Simulation summary

Q: What does DFT (r2SCAN) give for hexagonal cesium strontium bismuth oxide CsSrBiO3 (P63mc)?
A: The net moment is 0.00 μB/atom.

Task: estimate the r2SCAN+rVV10 result for orthorhombic rubidium beryllium bromide RbBeBr3 (Immm).
Answer: net moment 0.00 μB/atom

Q: What does r2SCAN+rVV10 give for monoclinic Cu2SiSe3 (Cc)?
A: The net moment is 0.00 μB/atom.

Task: estimate the rev-vdW-DF2 result for Ga2GeI8 (C2/m).
Answer: net moment 0.00 μB/atom

Task: estimate the DFT (r2SCAN) result for rhombohedral hafnium cadmium boride Hf3CdB4 (R-3m).
Answer: net moment 0.00 μB/atom

Task: estimate the r2SCAN+rVV10 result for hexagonal strontium platinum phosphide SrPtP (P63/mmc).
Answer: net moment 0.00 μB/atom

Task: estimate the DFT (r2SCAN) result for monoclinic lithium lanthanum antimonide LiLaSb2 (P21/m).
Answer: net moment 0.00 μB/atom

Task: estimate the r2SCAN+rVV10 result for hexagonal CaSiBr (P-6m2).
Answer: net moment 0.00 μB/atom